[SevenNet-0 (machine-learned potential)] KAg2I3 (Cmcm): lowest optical phonon at the zone centre (negative if imaginary) = 20.32 cm⁻¹
[DFT-PBEsol] monoclinic MgZn7Te8 (Pm, no. 6): hole mass (harmonic mean over directions) = 0.238 m_e
[DFT-PBEsol] tetragonal tungsten triselenide (WSe3) (P4/ncc, no. 130), -2% biaxial strain in the (001) plane: theoretical smallest direct gap = 0.294 eV
[PBE0@PBE] zinc-blende gallium mononitride, +2.25% uniaxial strain along [001], other dimensions held: theoretical band gap = 3.18 eV; vs lab value: unstrained GaN (cubic, F-43m): band gap = 3.23 eV (300 K)
[r2SCAN+rVV10] trigonal Pt3TeSe5 (P3m1, no. 156): density of states within about 0.2 eV of the Fermi level = 0.252 states/eV per atom
[DFT-r2SCAN] orthorhombic CdSn3S3Te (Pmm2, no. 25): theoretical band gap = 0.00 eV
[DFT-r2SCAN] monoclinic Ti3IrSi4 (Pm, no. 6), +1% biaxial strain in the (001) plane: density of states within about 0.2 eV of the Fermi level = 0.476 states/eV per atom, energy relative to the unstrained cell = 2.112 meV/atom, mean in-plane stress, positive in tension = 2.557 GPa
[revPBE] hexagonal HfMoN2 (P-6m2, no. 187): density of states within about 0.2 eV of the Fermi level = 0.638 states/eV per atom